Simulation summary

Formula  Symmetry  System  Theory  Mean outward NN displacement Δr around the defect [Å]  Maximum host-atom displacement [Å]
AgAl3  Cmmm, no. 65  neutral silver-on-aluminum antisite (Ag(Al)) (next to 4 Ag and 8 Al), 32 atoms/cell  DFT (PBEsol)  0.003  0.060
HfTi7Si8  Pm, no. 6  neutral silicon-site vacancy (V(Si)) (site 7 of 8), 32 atoms/cell  DFT (r2SCAN)  -0.018  0.148
Nb2MoN3  P-6m2, no. 187  neutral niobium-on-molybdenum antisite (Nb(Mo)), 24 atoms/cell  DFT (PBEsol)  0.007  0.010
Zn5C2Te  P31m, no. 157  neutral zinc-site vacancy (V(Zn)) (site 2 of 2), -2% biaxial strain in the (0001) plane of the ordered structure, 24-atom supercell  DFT (PBE)  0.044  0.319
SiAl7  P4/mmm, no. 123  neutral aluminum-site vacancy (V(Al)) (site 1 of 3), 32 atoms/cell  DFT (PBEsol)  -0.055  0.080
BiSb3STe5  Cm, no. 8  neutral tellurium-site vacancy (V(Te)) (site 3 of 5), 30 atoms/cell  PBE+D3(BJ)  -0.232  0.254
yttrium hexaboride  Pm-3m, no. 221  neutral boron-site vacancy (V(B)), 28 atoms/cell  DFT (PBEsol)  -0.082  0.108
MgCdAl4O8  F-43m, no. 216  neutral oxygen-site vacancy (V(O)) (next to 3 Al and 1 Mg), 28 atoms/cell  DFT (r2SCAN)  -0.015  0.115
Y3C2I  P-3m1, no. 164  neutral yttrium-site vacancy (V(Y)) (6-fold site), 24 atoms/cell  DFT (r2SCAN)  0.127  0.127
B-niobium pentoxide  C2/c, no. 15  neutral oxygen-site vacancy (V(O)) (next to 2 Nb), 28 atoms/cell  DFT (PBE)  0.230  0.265
gallium arsenide  Cmc21, no. 36  neutral gallium-site vacancy (V(Ga)), biaxial ε_∥ = +1% on (10-10), 32 atoms/cell  DFT (PBEsol)  -0.273  0.296
WTaTe4  P-6m2, no. 187  neutral tellurium-site vacancy (V(Te)) (next to 3 W), 24 atoms/cell  rev-vdW-DF2  -0.190  0.246